Formula & Space group & Case & Theory & Calculated smallest valence-to-conduction band gap at the same k-point [eV] \\
\hline
Al₂PAsO₈ & Cmmm & [001], [100] shear strain component = +1.2% & mBJ & 3.924 \\